DFT results

[r2SCAN] B on Si's site with added H near the interface of pseudomorphic Si0.75Ge0.25 on Si(001), Si side of interface 1, d = 7.5 Å (remark: one site in one model; one charge is only metastable; the passivant doesn't stay bonded at the defect; the same calculation in HSE06 missed its lab check): (0/-1) charge transition level above the VBM of Si0.75Ge0.25 = 1.41 eV, (0/-2) charge transition level above the VBM of Si0.75Ge0.25 = 0.84 eV
[r2SCAN] Si vacancy decorated with 3 H atoms near the interface of SiO2 on Si-strained Si0.75Ge0.25(001), 3.5 angstroms inside the Si0.75Ge0.25 from interface 1 (remark: one site in one model; the same calculation in HSE06 missed its lab check): (0/-1) charge transition level above the VBM of Si0.75Ge0.25 = 0.35 eV
[TASK] near-interface Ge vacancy, HfO2/SiO2 on (001) Si0.75Ge0.25 strained to the Si lattice, site 3.1 Å inside Si0.75Ge0.25 from interface 4, where the lower (001) face of Si0.75Ge0.25 meets SiO2, with 2 Ge and 2 Si nearest neighbours (remark: one site in one model; not converged with the cell's size; the same calculation in HSE06 missed its lab check): (0/-1) charge transition level above the VBM of Si0.75Ge0.25 = 0.27 eV, (-1/-2) charge transition level above the VBM of Si0.75Ge0.25 = 0.63 eV